Simulation summary

Task: estimate the r2SCAN+U result for Cs₂Co₂O₅ (Cmc2₁).
Answer: atomic volume 19.6 Å^3/atom

Q: What does DFT (r2SCAN) give for Na₄FeO₃ (Cmc2₁)?
A: The site magnetic moment (max.) is 3.18 Bohr magnetons and the energy of the lowest non-ferromagnetic order relative to the ferromagnetic state is -30 meV per magnetic atom.

Q: What does DFT (r2SCAN) give for Mo₂RuSb₇ (I4/mmm)?
A: The calculated energy gap is 0.57 eV.

Task: estimate the DFT (r2SCAN) result for OsAsTe (P2₁/c).
Answer: shear modulus 99 GPa and E-modulus 242 GPa

Task: estimate the r2SCAN+U result for Na₆Ni₃Sn₇O₂₀ (P1̄).
Answer: calculated energy gap 2.67 eV

Q: What does DFT (r2SCAN) give for Li2Y3CuGe3 (P-6m2)?
A: The shear modulus is 46.8 GPa and the E-modulus is 116 GPa.

Q: What does DFT (r2SCAN) give for Hg₂WO₄ (C2/c)?
A: The calculated energy gap is 2.18 eV.

Q: What does DFT (r2SCAN) give for Hf₃Ir₃Ge₂Sb (P6̄2m)?
A: The atomic volume is 17.3 Å^3/atom.

Q: What does DFT (r2SCAN) give for RuO(SO₄) (C2/c)?
A: The ΔH_f is -1.22 eV/atom.

Q: What does HSEsol give for Rb3Au3Sb2 (R-3m)?
A: The calculated E_g (direct) is 1.62 eV, the calculated band gap in the presence of spin-orbit coupling is 1.46 eV, the ρ_calc is 6.94 g cm⁻³ and the decomposition energy (negative if stable) is -38 meV atom⁻¹.

Q: What does DFT (r2SCAN) give for CsUNbO6 (P21/c)?
A: The calculated E_g (direct) is 2.67 eV.

Q: What does hybrid DFT (HSE06) give for NaMg4BN4 (R-3m)?
A: The calculated energy gap is 2.02 eV.

Q: What does r2SCAN+rVV10 give for ZrF₄ (I4/mmm)?
A: The calculated energy gap is 5.34 eV.

Task: estimate the r2SCAN+D4 result for (SeS₇)₂(I₂) (P1̄).
Answer: magnetic moment per atom 0.00 μ_B/atom

Task: estimate the PBEsol+DMFT at 600 K with a fixed double counting, paramagnetic result for LiNiPd₂ (Cmmm) (double counting: fixed, kelvin: 600).
Answer: DMFT electronic specific heat coefficient per formula unit 24.3 mJ/(mol K²)

Q: What does DFT (r2SCAN) give for K2MnF5 (P-1) (bands: r2scan)?
A: The frontier d-electron bandwidth W is 2.13 eV, the maximum hopping amplitude t_max of the frontier d bands is 0.152 eV and the frontier d-level spread is 1.96 eV.

Q: What does r2SCAN+U+rVV10 give for YAcNi₂O₅ (P4/mmm)?
A: The site magnetic moment (max.) is 1.53 Bohr magnetons, the μ_0M is 0.00 T and the energy of the lowest non-ferromagnetic order relative to the ferromagnetic state is -151 meV per magnetic atom.

Task: estimate the DFT (PBEsol) result for TiSnS₃ (Pnma).
Answer: ρ_calc 4.25 g cm⁻³

Q: What does LAK give for LiMgP (Fddd)?
A: The ρ_calc is 1.90 g cm⁻³.

Task: estimate the r2SCAN+rVV10 result for LaNI (C2/m).
Answer: shear modulus 19 GPa and E-modulus 49 GPa

Task: estimate the DFT (r2SCAN) result for Li2WO4 (C2/c).
Answer: shear modulus 13.7 GPa and E-modulus 33 GPa

Q: What does hybrid DFT (HSE06) give for Na₂Sr₂W₃O₁₂ (P1)?
A: The ΔH_f is -2.44 eV/atom.

Q: What does DFT (r2SCAN) give for LiCrN₂ (I4̄2d)?
A: The μ_0M is 0.27 T and the energy of the lowest non-ferromagnetic order relative to the ferromagnetic state is 74 meV per magnetic atom.

Q: What does DFT (r2SCAN) give for TbAu₂In (Fm3̄m) (remark: 4f moments left out)?
A: The magnetic moment per atom is 0.00 μ_B/atom.